| crystal | case | functional | substitution energy E_sub [eV] |
|---|---|---|---|
| zircon-type yttrium orthovanadate | Zn atom occupying a vanadium lattice site, 1 in 8 | r2SCAN+rVV10 | 11.0 |